Calculated properties

a-In-Zn-O (cation ratio In:Zn = 1:5), Zn atom (bonded to 5 O; 3.43 Å from the defect) at interstitial H (charge -1; as a hydroxyl; nearest metals Zn at 2.4 Å, Zn at 2.6 Å, Zn at 2.7 Å, Zn at 2.9 Å and Zn at 3.0 Å) by r2SCAN (remark: such values missed their lab check; a learned potential made the glass; it may ionize in a larger cell; metals trap two of the electrons, and in HSE06 such forms are almost never as stable as charge +1) -> QCC C_Q for Zn-67 10.8 MHz, quadrupolar asymmetry 0.85
a-Ga-Zn-O (cation ratio Ga:Zn = 1:2), Zn atom (bonded to 4 O at 1.89 to 2.11 Å), defect-free, quenched sample 5 by r2SCAN (remark: such values missed their lab check; a learned potential made the glass) -> QCC C_Q for Zn-67 -24.2 MHz, quadrupolar asymmetry 0.59